Ir5Al6 in Immm, (001) surface, 6.3 Å film
functional: HSE06
remark: doubtful: it includes the strain energy of another functional's geometry
surface energy per unit area: 2.00 J/m²

TaZn8 in I4/mmm, (100) surface, 4.1 Å film
functional: r2SCAN+SOC
remark: doubtful: it includes the strain energy of another functional's geometry
surface energy per unit area: 1.20 J/m²